DFT results

Formula & Space group & Method & Density [g/cm³] & Energy above competing phases [meV/atom] & Cohesive energy [eV/atom] & States at Fermi level [per eV per atom] \\
\hline
CsHg$_3$Bi & No. 107 & r2SCAN+rVV10 & 9.54 & 28 & 1.34 & 0.57 \\